Calculated properties

non-polar orthorhombic (Pbcn) HfO2 with La on 6.25% of the cation sites and Nb on 6.25% of the cation sites, clamped to the polar phase's (001) plane at -2% biaxial strain, in its own lowest orientation, one quasi-random Hf28La2Nb2O64 cell by DFT (r2SCAN) (remark: not checked against measurements) => ΔE relative to the polar Pca2_1 film -24.4 meV per formula unit
a-In-Zn-O (cation ratio In:Zn = 1:5), Zn atom (bonded to 4 O; 2.79 Å from the defect) at interstitial H (charge -1; as H on metal; nearest metals In at 1.8 Å, Zn at 1.8 Å, Zn at 2.8 Å, Zn at 2.9 Å and Zn at 3.0 Å) by DFT (r2SCAN) (remark: such values missed their lab check; a learned potential made the glass; usually not the lowest form at this charge) => electric quadrupole interaction constant C_Q(⁶⁷Zn) 21.9 MHz, asymmetry parameter of the nuclear quadrupole interaction 0.19
vapour-phase abstraction Al(CH3CH(CH3)O)(CH3)2 + Cl → Al(CH3CH(CH2)O)(CH3)2 + HCl by r2SCAN-D4//ωB97X-D3(BJ) => H(products) − H(reactants) at 298 K -19.5 kJ mol⁻¹
TiSi2(001) (Strukturbericht C54, clean surface), O atom (in C6MoO5; bonded to C; one of 4 alike) of reacted Mo(CO)6 (split into C6MoO5 (on Si and Ti) and O (on Si and Ti)), 0.64 nm⁻² coverage by RPBE ΔSCF on r2SCAN+rVV10 geometries (remark: its lab check passed, but had no case like this; the thin slab distorts; the surface is metastable, as it has a lower form; other products may be lower) => O 1s core-level binding energy relative to EF (calibrated against one experimental peak) 532.46 eV
H-terminated Ge(110) (one H per top Ge atom) with 2.2 H per nm² replaced by Br, removal of one surface atom as GeBr2(g), periodic surface cell, 1.36 nm² in area by HSE06//r2SCAN+rVV10 (remark: not checked against measurements; an upper bound) => lowest removal energy found among the sites, with any ligands supplied by the surface 3.65 eV
Ru(acac)2(CO)2 adsorbed on Al-terminated RuAl(100) precovered with 1.9 acac per nm², 1.61 nm² cell, acac: acetylacetonate by RPBE//rev-vdW-DF2 (remark: the same calculation in rev-vdW-DF2 missed its lab check on clean surfaces; an adsorbed state may be short-lived) => chemisorption or physisorption energy (negative if bound) -0.25 eV
aluminium nitride, complex formed by silicon incorporated on the aluminum sublattice and a vacant aluminum site, charge 0, spin 1, about C1 symmetry, nucleus: Al with 4 N at 1.86 to 1.92 Å, 5.03 Å from the atom with the most spin by DD-PBE0 on HSE06 geometries (remark: the isotropic part lacks core polarization) => ²⁷Al isotropic hyperfine coupling constant -14.9 MHz, axial part b of the aluminum-27 hyperfine interaction (A∥ = A_iso + 2b) 0.63 MHz
C_Si near the SiO2/4H-SiC heterointerface, model 3 with both polar faces, Si-face (0001) 4H-SiC/SiO2 interface 1, 0.8 Å into the 4H-SiC, 3C+1O coordination by hybrid DFT (HSE06) (remark: one site in one model) => net spin magnetic moment in charge state -1 1 μ_B, minimum bond length at the C atom (C–C bond), charge state -1 1.574 Å, q_IAO(C), charge state -1 -0.77 e, largest atomic Hirshfeld spin population, on C, charge state -1 0.49 μ_B